Simulation summary

1. amorphous InGaZnO4, O atom (bonded to 3 In and 1 Ga; 3.05 Å from the defect) at an O vacancy holding one H (charge +1; as H on metal; the missing O was bonded to 1 In, 1 Ga and 1 Zn; nearest metals Ga at 2.0 Å, In at 2.3 Å, Zn at 2.5 Å, Ga at 2.8 Å and Ga at 3.2 Å): r2SCAN (remark: not checked against measurements; a learned potential made the glass; without the cell's charged background, about 0.2 eV higher per unit of positive charge; with the core hole its sign may differ) initial-state O 1s core-level shift (CLS) from the mean O binding energy in the defect-free film 0.17 eV, initial-state chemical shift of the O 1s XPS binding energy from the same atom's defect-free value 0.18 eV